{"compound": "(V_As + 2H) defect near the Al2O3/In0.5Ga0.5As(001) interface with cation termination of the In0.5Ga0.5As", "system": "depth 2.0 Å in In0.5Ga0.5As from interface 1, upper cation-terminated In0.5Ga0.5As(001)/Al2O3 interface", "method": "r2SCAN", "remark": "one site in one model; includes a wider rearrangement of the stack; not checked against measurements", "binding energy (positive if bound) relative to 2 separate atoms of interstitial H 7.3 Å into the In0.5Ga0.5As (Fermi level at the VBM of In0.5Ga0.5As) [eV]": 1.60, "binding energy (positive if bound) relative to 2 separate atoms of interstitial H 7.3 Å into the In0.5Ga0.5As (Fermi level at mid-gap of In0.5Ga0.5As) [eV]": 1.79, "binding energy (positive if bound) relative to 2 separate atoms of interstitial H 7.3 Å into the In0.5Ga0.5As (Fermi level at the CBM of In0.5Ga0.5As) [eV]": 1.99}